DFT results

compound	space group	system	functional	remark	result
AgCIrY2	P4/mmm, #123	-	PBEsol	-	volume 18.8 Å³ per atom
In2PdRh	P4/mmm, #123	-	vdW-DF-cx	-	E_form -0.40 eV/atom
Au	Fm-3m	+1.5% uniaxial strain along [111], other dimensions held	optB86b-vdW	-	ab-plane ρ × λ 8.524 10⁻¹⁶ Ω m²; ρ_0λ along c 8.611 10⁻¹⁶ Ω m²; energy relative to the unstrained structure 1.566 meV atom⁻¹; applied uniaxial stress (σ > 0 for tension) 2.313 GPa
Hf2Ir2BiSb	P-4m2	-	r2SCAN	-	CBM effective mass 0.08 m_e
Fe4Si3Zr	P4/mmm, #123	-	HISS	without LO-TO splitting	top zone-centre optical mode 493 cm⁻¹
ZrTa2W3	P2/m	on the lattice of TiTa2W3	r2SCAN	-	room-temperature resistivity 16.3 uOhm cm
CdHg5S4Te2	P3m1, #156	-	SOGGA	-	wavenumber of the lowest-lying optical phonon at the Brillouin zone centre (negative if imaginary) 13.21 cm⁻¹
NPdV3	Pm-3m, #221	-	HSE12s	-	wavenumber of the lowest-lying optical phonon at the Brillouin zone centre (negative if imaginary) 164.4 cm⁻¹
AgPtY2	Fm-3m, #225	-	WC	-	bulk modulus 99 GPa
CdO3Sr2	I4/mmm, #139	-	HLE17	-	CBM effective mass 0.40 m_e
dhcp Pd	-	-1.6% uniaxial strain along [11-20]	HSE12s	-	wavenumber of the lowest-lying optical phonon at the Brillouin zone centre (negative if imaginary) 33.84 cm⁻¹
AlCu6Zn	P-6m2, #187	-	r2SCAN	-	room-temperature resistivity 4.0 uOhm cm